{"compound": "CuPb2As3", "space_group": "Cc", "method": "r²SCAN", "average volume per atom [Å^3/atom]": 27}
{"compound": "intermetallic CuNiSn4", "space_group": "P4/mmm, No. 123", "method": "LDA", "average volume per atom [Å^3/atom]": 20}